Simulation summary

Formula	Method	Remark	log10 of the backward rate constant in site⁻¹ s⁻¹ at 300 °C and unit coverages
the reaction SiICH3* → SiCH3* + I* on Mo(110)	harmonic transition-state theory on optB88-vdW//rev-vdW-DF2	the same calculation in rev-vdW-DF2 missed its lab check on barriers; no saddle, as the path falls straight to the products; a reactant or product has no intact minimum	-8.9